DFT results

cuprite Cu₂O, copper-site silicon; HSE06; nearest-neighbor Si-O distance (charge state +2): 1.65 Å; displacement of Si from the lattice site in charge state +2: 0.76 Å; nearest-neighbor Si-O distance (charge state +1): 1.68 Å; displacement of Si from the lattice site in charge state +1: 0.76 Å
t-ZrO₂, oxygen-site silicon; HSE06 (remark: this charge state isn't settled); nearest-neighbor Si-O distance (charge state +6): 1.72 Å; displacement of Si from the lattice site in charge state +6: 2.51 Å; nearest-neighbor Si-O distance (charge state +4): 1.68 Å; displacement of Si from the lattice site in charge state +4: 1.83 Å; nearest-neighbor Si-Zr distance (charge state -2): 2.44 Å; displacement of Si from the lattice site in charge state -2: 0.56 Å
cubic CeO₂, silicon interstitial; HSE06 (remark: this charge state isn't settled); nearest-neighbor Si-O distance (charge state +4): 1.64 Å; nearest-neighbor Si-O distance (charge state +3): 1.64 Å
WO₃ (P2₁/c), oxygen-site silicon, site 4e (2 × W, mean bond length 1.97 Å); HSE06 (remark: this charge state isn't settled); nearest-neighbor Si-O distance (charge state +4): 1.62 Å; displacement of Si from the lattice site in charge state +4: 1.47 Å; nearest-neighbor Si-O distance (charge state +3): 1.62 Å; displacement of Si from the lattice site in charge state +3: 1.42 Å
m-HfO₂, hafnium-site silicon; DD-RSH-CAM; nearest-neighbor Si-O distance (charge state -1): 1.66 Å; displacement of Si from the lattice site in charge state -1: 0.62 Å; nearest-neighbor Si-O distance (charge state -2): 1.74 Å; displacement of Si from the lattice site in charge state -2: 0.51 Å
cubic SrTiO₃, titanium-site silicon; DD-RSH-CAM; nearest-neighbor Si-O distance (charge state +2): 1.67 Å; displacement of Si from the lattice site in charge state +2: 0.30 Å; nearest-neighbor Si-O distance (charge state 0): 1.84 Å; displacement of Si from the lattice site in charge state 0: 0.00 Å
rutile SnO₂ (P4₂/mnm), oxygen-site silicon; DD-RSH-CAM (remark: this charge state isn't settled); nearest-neighbor Si-O distance (charge state +6): 1.62 Å; displacement of Si from the lattice site in charge state +6: 2.77 Å; nearest-neighbor Si-O distance (charge state +4): 1.62 Å; displacement of Si from the lattice site in charge state +4: 2.99 Å; nearest-neighbor Si-O distance (charge state +3): 1.62 Å; displacement of Si from the lattice site in charge state +3: 3.02 Å
Pb₂ZrTiO₆ (R3m), oxygen-site silicon, 9b site, 1 Ti and 1 Zr neighbors at an average distance of 2.05 Å; r²SCAN; nearest-neighbor Si-O distance (charge state +4): 1.68 Å; displacement of Si from the lattice site in charge state +4: 1.96 Å; nearest-neighbor Si-O distance (charge state +2): 1.68 Å; displacement of Si from the lattice site in charge state +2: 1.33 Å; nearest-neighbor Si-Ti distance (charge state -2): 2.34 Å; displacement of Si from the lattice site in charge state -2: 0.35 Å
ZnInGaO₄ (R3m), zinc-site silicon; DD-RSH-CAM; nearest-neighbor Si-O distance (charge state +2): 1.65 Å; displacement of Si from the lattice site in charge state +2: 0.08 Å
ferroelectric LiTaO3 (R3c), Si on Li's site; r²SCAN; nearest-neighbor Si-O distance (charge state +3): 1.79 Å; displacement of Si from the lattice site in charge state +3: 0.27 Å
wurtzite BeO (P63mc), interstitial Si; HSE06; nearest-neighbor Si-O distance (charge state +4): 1.73 Å; nearest-neighbor Si-O distance (charge state +2): 1.69 Å; nearest-neighbor Si-O distance (charge state 0): 1.61 Å; nearest-neighbor Si-O distance (charge state -1): 1.67 Å; nearest-neighbor Si-O distance (charge state -2): 1.68 Å; nearest-neighbor Si-Be distance (charge state -4): 1.97 Å